DFT results

crystal	system	theory	remark	energy of the molecule beside the bond before it reacts (relative to the free gas and the empty glass) [eV]
amorphous MgSiO3	reaction Mg-O + NH3 → Mg-NH2 + H-O of one molecule with one Mg-O bond, at one 1.88 Å bond picked for a low product, with the attacked Mg bonded to 4 O, and the leaving O to 1 Si and 2 Mg at angles of 118° and 119° to the bond	PBE0-D3(BJ) on r2SCAN+rVV10 geometries	not checked against measurements; a learned potential made the glass; other bonds change too; the search is unsure in glasses with a metal	-1.20
amorphous SiC:H with a hydrogen content of 42 at.% (simulation cell Si40C44H60)	reaction Si-H + CH3OH → Si-OCH3 + H2 of one molecule with one Si-H bond, at one 1.48 Å bond picked as typical, with the attacked Si bonded to 1 H and 3 C, and the leaving H to 1 Si	r2SCAN+rVV10	not checked against measurements; the glass is a bond-switching model	-0.05
amorphous Ta2O5	reaction Ta-O + CH3OH → Ta-OCH3 + H-O of one molecule with one Ta-O bond, at one 1.97 Å bond picked for a low transition state and for a low product, with the attacked Ta bonded to 6 O, and the leaving O to 2 Ta at an angle of 171° to the bond	r2SCAN+rVV10	not checked against measurements; a learned potential made the glass; other bonds change too; the search is unsure in glasses with a metal	-0.36
GeSe glass	reaction Ge-Se + CH3OH → Ge-OCH3 + H-Se of one molecule with one Ge-Se bond, at one 2.41 Å bond picked for a low transition state and for a low product, with the attacked Ge bonded to 1 Se and 3 Ge, and the leaving Se to 2 Ge at an angle of 113° to the bond	r2SCAN on r2SCAN+rVV10 geometries	not checked against measurements; a learned potential made the glass	-0.38
HfSiO4 glass	reaction Hf-O + H2S → Hf-SH + H-O of one molecule with one Hf-O bond, at one 2.02 Å bond picked as typical, with the attacked Hf bonded to 6 O, and the leaving O to 3 Hf at angles of 113° and 147° to the bond	r2SCAN+rVV10	not checked against measurements; a learned potential made the glass; other bonds change too; the search is unsure in glasses with a metal; includes a lasting rearrangement of the glass	0.50
Si2N2O glass	reaction Si-N + HCl → Si-Cl + H-N of one molecule with one Si-N bond, at one 1.87 Å bond picked for a low product, with the attacked Si bonded to 1 O and 3 N, and the leaving N to 3 Si at angles of 89° and 153° to the bond	r2SCAN on r2SCAN+rVV10 geometries	not checked against measurements; a learned potential made the glass	0.50
porous OSG (SiCOH) with CH3/Si = 2/3 (Si27C18O45H54 cell)	reaction Si-CH3 + HBr → Si-Br + CH4 of one molecule with one Si-CH3 bond, at one 1.84 Å bond picked as typical, with the attacked Si bonded to 3 O and 1 C, and the leaving C to 3 H and 1 Si at angles of 110°, 111° and 112° to the bond	PBE0-D3(BJ) on r2SCAN+rVV10 geometries	not checked against measurements; the glass is a bond-switching model	-0.41
normal-density SiO2 continuous random network generated by bond switching	reaction Si-O + H2 → Si-H + H-O of one molecule with one Si-O bond, at one 1.62 Å bond picked as typical, with the attacked Si bonded to 4 O, and the leaving O to 2 Si at an angle of 127° to the bond	r2SCAN+rVV10	not checked against measurements; the glass is a bond-switching model	-0.02
Hf2Si2O5N2 glass	reaction Hf-O + NH3 → Hf-NH2 + H-O of one molecule with one Hf-O bond, at one 1.89 Å bond picked as typical, with the attacked Hf bonded to 3 O and 2 N, and the leaving O to 1 Si and 1 Hf at an angle of 157° to the bond	PBE0-D3(BJ) on r2SCAN+rVV10 geometries	not checked against measurements; a learned potential made the glass; the search is unsure in glasses with a metal	-0.61
phosphosilicate glass with one P to eight Si (modelled as Si32P4O74)	reaction P-O + H2S → P-SH + H-O of one molecule with one P-O bond, at one 1.59 Å bond picked for a low transition state and for a low product, with the attacked P bonded to 4 O, and the leaving O to 1 P and 1 Si at an angle of 136° to the bond	rev-vdW-DF2 on r2SCAN+rVV10 geometries	not checked against measurements; the glass is a bond-switching model	-0.26
La2Hf2O7 glass	reaction La-O + H2O → La-OH + H-O of one molecule with one La-O bond, at one 2.42 Å bond picked for a low transition state, with the attacked La bonded to 6 O, and the leaving O to 1 Hf and 2 La at angles of 104° and 131° to the bond	PBE0-D3(BJ) on r2SCAN+rVV10 geometries	not checked against measurements; a learned potential made the glass; other bonds change too; the search is unsure in glasses with a metal; the energy may include a settling of the glass	-1.01
amorphous SiOCN with 11% H (modelled as Si40O40N18C10H14)	reaction Si-O + H2S → Si-SH + H-O of one molecule with one Si-O bond, at one 1.68 Å bond picked for a low product, with the attacked Si bonded to 2 O, 1 N and 1 C, and the leaving O to 2 Si at an angle of 153° to the bond	PBE0-D3(BJ) on r2SCAN+rVV10 geometries	not checked against measurements; the glass is a bond-switching model	-0.66